Simulation summary

r²SCAN shifted to the HSE06 gap predicts that orthorhombic LiGaSnO₄ (lithium gallium tin oxide) [#74] has a refractive index at 589 nm (along a) of 1.86, a refractive index at 589 nm (along b) of 1.84 and a refractive index at 589 nm (along c) of 1.86.
r²SCAN+U shifted to the HSE06 gap predicts that triclinic K₂MoCl₄F₂ [#2] has a refractive index at 589 nm (at 40° from c) of 1.76, a refractive index at 589 nm (at 39° from a) of 1.85 and a refractive index at 589 nm (at 35° from b) of 1.92.
r²SCAN shifted to the HSE06 gap predicts that trigonal Ra₃SrBi₂O₉ (radium strontium bismuth oxide) [#164] has a refractive index at 589 nm (across c) of 2.46 and a refractive index at 589 nm (along c) of 2.38.
r²SCAN shifted to the HSE06 gap predicts that orthorhombic La₂AgSbS₅ [#36] has a refractive index at 589 nm (along a) of 3.32, a refractive index at 589 nm (along b) of 3.06 and a refractive index at 589 nm (along c) of 3.15.